First-principles data

At the MACE-MPA-0 (machine-learned potential) level, chalcopyrite silver aluminum disulfide shows an arithmetic mean of the Voigt and Reuss shear moduli of 18.18 GPa, a polycrystalline Young's modulus (Hill) of 49.47 GPa, a C11 of 77.24 GPa, a C12 of 55.15 GPa, a C13 of 51.28 GPa and a C33 of 65.80 GPa.

According to BLYP, a (001)-oriented surface of Cu4MnSe4 [I-42m] (film thickness 16.7 Å) has an electronic DOS in a window of about ±0.2 eV centered on the Fermi energy of 0.438 states/eV per atom, a DOS spin polarization near EF of 85.70 % and a highest spin moment of any atom of 3.522 μ_B.

At the hybrid DFT (HSE06) level, the (110) surface of ZrTa3Ga2 [Fmm2] (6.7 Å film) shows a calculated Eg of 0.0 eV.

At the DFT (PBEsol) level, Co21Ni2Pt [Immm] shows an atomic volume of 11 Å³/atom.

According to DFT-LDA, a neutral B vacancy in Al3BP2As2 [Pmm2] (72 atoms per supercell) has a calculated maximum gap around the Fermi energy of 0.588 eV and a calculated HOMO-LUMO gap of 0.000 eV.

According to DFT (PBEsol), MgZrNi2 [Amm2] has a polycrystalline transverse sound velocity of 2.462 km/s and a Debye temperature from elastic constants of 330.1 K.

At the DFT (PBEsol) level, Be-site Au in zinc-blende beryllium selenide (1 out of 27) (remark: doubtful) shows a substitution energy E_sub of 3.0 eV.

At the MS-PBEl level, a (001)-oriented surface of YPt2Ge [Pnma] (film thickness 8.3 Å) (remark: doubtful) shows an electronic DOS in a window of about ±0.2 eV centered on the Fermi energy of 0.394 states/eV per atom.